anatase TiO₂ co-doped with 1 In on Ti and 1 Cl on O sites per 16 formula units, lowest-energy configuration found, zero stress, SG Pm, ideal anatase axes a ≤ b, single-domain, 0 K, strain held fixed | GGA-PBEsol (remark: the same calculation in r2SCAN+rVV10 missed its lab check; the cell is polar, so this may be a frozen ferroelectric's response) | lowest principal static permittivity 26.6 | middle principal static permittivity 62.9 | highest principal static permittivity 113
O vacancy close to the Ge(001)/HfO₂ interface, 0.4 Å into the amorphous HfO2 from interface 1, the upper (001) face of Ge against HfO2, at a site bonded to 2 Ge + 1 Hf | r2SCAN meta-GGA (remark: one site in one model; a nearby site is lower; a lower state of another sort isn't counted; includes a wider rearrangement of the stack; the carrier is trapped on other atoms nearby; a lower structure may be missing; a broken-symmetry spin state; the same calculation in HSE06 missed its lab check) | effective correlation energy U (charge +1) -0.01 eV
ordered Mg₀.₅Zn₀.₅O (Pmc2₁), Mg-site Y, alloy with ordered site occupancies | r2SCAN meta-GGA | Bader charge of the Y atom (defect charge +1) 2.16 e
hydroxylated α-Al2O3(0001), with 15.3 bridging OH per nm², Si atom (in a molecule with no bond to the surface; bonded to N and 3 C; one of 2 alike) of intact adsorbed SiMe3(NHSiMe3), coverage 0.73 per nm² | PBEsol ΔSCF on r²SCAN+rVV10 geometries (remark: not checked against measurements) | core-level Si 2p3/2 binding-energy shift (relative to Si bonded to N and 3 C in gaseous SiMe3(NHSiMe3)) -1.00 eV
the aqueous cleavage of the Mo-O bond of MoO2(OH)-OMoO2OH (a cluster model of MoO3) by HF, 2 further explicit waters, etchant at 1 mol/L, a path on which the metal first binds the new group | PBE0-D3(BJ)/SMD//B3LYP-D4 (remark: this method missed its lab check; the change with temperature is unreliable; the metal has fewer neighbors than in many solids, so may react far more easily than its film; the metal may hold too few waters; ωB97M-V's barriers on metals are below measured ones; forms with a further bridge, which can be much lower, were left out) | log10 of the Eyring rate per bond in s⁻¹ (80 °C, 1 mol/L of etchant) 6.0
gaseous GaMe2(NMe3), name: dimethyl(trimethylamine)gallium | binary-encounter-Bethe (BEB) theory on G0W0 levels//ωB97X-D3(BJ) (remark: this method missed its lab check) | peak total electron-impact ionization cross section 21.8 Å²
baddeleyite-type HfO₂, S–Lu complex (S(O)–Lu(Hf)), charge 0, spin 1/2, on the O site with 3 Hf at a mean 2.08 Å, about C1 symmetry, nucleus: Lu with 6 O at 2.14 to 2.31 Å and 1 S at 2.89 Å, part of the defect, 2.89 Å from the atom with the most spin | HSE06 hybrid DFT (remark: this charge is never the stable one; the isotropic part lacks core polarization) | isotropic ¹⁷⁵Lu hyperfine coupling a 18.2 MHz | axial ¹⁷⁵Lu hyperfine coupling b (A∥ = a + 2b) 8.66 MHz
Zr single atom + 2 V_Se2 (adjacent columns) in free-standing 1H-MoSe₂ monolayer | r²SCAN+rVV10 (remark: not checked against measurements; leaving the opening costs more; at its deepest site the atom has taken the place of one Mo, which it pushed off) | barrier to pass through the sheet from its deepest site 0.83 eV
the gas-phase insertion WO2Cl2 + SiHCl → WO2(SiHCl2)Cl | ωB97X-D3(BJ) | W-Cl distance (broken bond, in the product) 3.66 Å | W-Cl Mayer bond order (broken bond, in the product) 0.05 | W-Si distance (new bond in the product) 2.54 Å | W-Si Mayer bond order (new bond in the product) 0.86 | Si-Cl distance (new bond in the product) 2.04 Å | Si-Cl Mayer bond order (new bond in the product) 1.17
baddeleyite (ZrO₂), F–C complex (F(O)–C(O)), charge 0, spin 1/2, on the O site with 4 Zr at a mean 2.21 Å and the O site with 3 Zr at a mean 2.09 Å, about C1 symmetry, nucleus: Zr with 5 O at 2.03 to 2.30 Å, 1 C at 2.20 Å and 1 F at 2.35 Å, 2.2 Å from the atom with the most spin | PBEsol on HSE06 geometries (remark: this charge is never the stable one) | net spin on the atom (in its Voronoi cell) 0.038 electrons
melt-quenched amorphous InGaZnO₄ (quench rate 3 K/ps), O atom (bonded to 2 In and 1 Zn; 3.20 Å from the defect) at interstitial H (charge +1; as a hydroxyl; nearest metals Ga at 2.3 Å, Ga at 2.6 Å, In at 2.8 Å, Zn at 2.9 Å and In at 3.0 Å) | LAK on r²SCAN geometries (remark: such values missed their lab check; a learned potential made the glass; includes a lasting rearrangement of the glass) | quadrupole coupling C_Q of ¹⁷O 4.83 MHz
O(2×1)/Mo(110) with threefold-hollow adsorption at θ_O = 0.5, surface Mo atom (bonded to 2 O and 10 Mo, and to N of the adsorbate; 1.0 Å below the adsorbate-free surface's top heavy atom) beside intact adsorbed Ti(NMe2)4, adsorbed at a surface density of 0.89 × 10¹⁴ per cm² | r²SCAN+rVV10 (remark: at best metastable, as a reacted form is lower) | shortest bond length Mo-O 2.07 Å | longest bond length Mo-O 2.12 Å | shortest bond length Mo-Mo 2.54 Å | longest bond length Mo-Mo 3.29 Å | bond length Mo-N (to the adsorbate) 2.39 Å
AuAl (P2₁/m), C at a vacancy of Au near Au on Al's site, replacing one 2e Al atom whose nearest neighbor is Au at 2.61 Å, cell with β = 92° | RPBE + defect scattering theory (remark: not checked against measurements; may depend on the cell's size) | residual resistivity in the dilute limit (averaged over directions) 33.0 μΩ cm per at.%
wurtzite AlN with Ga on 4.17% of the cation sites and La on 4.17% of the cation sites, stress-free, one quasi-random Al44Ga2La2N48 cell, uniform polarization reversal through the layered hexagonal structure | r²SCAN+rVV10 | volume per cation site (at the transition state) 20.46 Å³ | c/a ratio (at the transition state) 1.278 | theoretical band gap (at the transition state) 3.1 eV
bixbyite In₂O₃ (Ia3̄), O-site C, overall spin moment 1 μB when the defect charge is +3, 0 μB when it is +2 | DD-r²SCAN (remark: it has rearranged away from the named sites; a lower state was found; one charge is never the lowest (negative U); such values missed their lab check) | relaxation energy (charge +3, from the geometry of charge +2) 1.02 eV | Huang Rhys factor (charge +3, from the geometry of charge +2) 55 | effective phonon energy (charge +3, along the +3/+2 configuration coordinate) 15 meV | effective phonon energy (charge +2, along the +3/+2 configuration coordinate) 18 meV
adsorbate-free Rh(111), Ru atom (in C5H5Ru; bonded to 5 C, and to 3 Rh of the surface) of reacted RuCp2 (split into C5H5Ru (on Rh) and C5H5 (on Rh)), adsorbed at a surface density of 1.01 × 10¹⁴ per cm² | r²SCAN on r²SCAN+rVV10 geometries (remark: other products may be lower) | Bader charge of Ru (ground state) 0.37 e | Bader charge of Ru (with the core hole, counting its charge) 0.06 e | adsorbate's gain of Bader electrons with the core hole (which overstates the charge transfer) 1.18